NH2N adsorbed on Rh(100) by rev-vdW-DF2 -> net Bader charge on the adsorbate -0.41 e, work function change on adsorption (one adsorbate per 1.16 nm²) -0.53 eV, highest harmonic wavenumber of the adsorbate 3446 cm-1
OH* on Ir(100) by rev-vdW-DF2 -> net Bader charge on the adsorbate -0.40 e, work function change on adsorption (one adsorbate per 1.19 nm²) -0.16 eV, highest harmonic wavenumber of the adsorbate 3562 cm-1
CH3NC(CH3)NCH2 adsorbed on O-precovered Ru(10-15) with 3.0 O atoms per nm², surface cell area 1.35 nm² by rev-vdW-DF2 -> net Bader charge on the adsorbate -0.81 e, work function change on adsorption -0.66 eV, highest harmonic wavenumber of the adsorbate 3035 cm-1
HBr adsorbed on fluorinated rutile GeO2(110) with 5.6 terminal and 5.6 bridging F per nm², molecular adsorption, coverage 0.93 nm⁻² by r2SCAN+rVV10 -> net Bader charge on the adsorbate 0.04 e, vacuum level shift on adsorption 0.09 eV
NH2 on N(CH3)2-precovered Mo(321) (3.6 N(CH3)2/nm²), surface cell area 1.11 nm² by rev-vdW-DF2 -> net Bader charge on the adsorbate -0.49 e, work function change on adsorption -0.13 eV, highest harmonic wavenumber of the adsorbate 3382 cm-1
CH3CCHCCH adsorbed on Al-terminated NiAl(100) by rev-vdW-DF2 -> net Bader charge on the adsorbate -3.45 e, work function change on adsorption (one adsorbate per 1.0 nm²) -0.10 eV, highest harmonic wavenumber of the adsorbate 2959 cm-1
SiH3SiH2SiH2(ads) on TiSi2(111) (C54 phase, Si-terminated, precovered with CH3 at 10.3 × 10¹⁴ cm⁻²), surface cell area 1.36 nm² by rev-vdW-DF2 (remark: the surface itself rearranges; the layer rearranges into a higher form than its reference, and a lower one may exist; the layer has a lower arrangement that the search missed; may include a further rebuilding of the surface) -> net Bader charge on the adsorbate -0.18 e, work function change on adsorption 0.39 eV, highest harmonic wavenumber of the adsorbate 2154 cm-1
SiHCl3 adsorbed on Si-terminated MnP-type RhSi(011) (axes b < a < c) precovered with 3.8 PF3 per nm², surface cell area 1.58 nm² by rev-vdW-DF2 -> net Bader charge on the adsorbate 0.02 e, work function change on adsorption -0.19 eV, highest harmonic wavenumber of the adsorbate 2236 cm-1
Al(CH3)2Cl adsorbed on the CH3O-precovered Al-terminated Al3Ta(110) surface (8.6 CH3O/nm²), surface cell area 1.4 nm² by rev-vdW-DF2 (remark: an adsorbed state may be short-lived; the layer has a lower arrangement that the search missed) -> net Bader charge on the adsorbate 0.00 e, work function change on adsorption 0.31 eV, highest harmonic wavenumber of the adsorbate 3011 cm-1
BCl3 on InP(100)(2×2) terminated by P dimers carrying one H per dimer, molecular adsorption, coverage 0.72 nm⁻² by r2SCAN+rVV10 -> net Bader charge on the adsorbate -0.40 e, vacuum level shift on adsorption 0.80 eV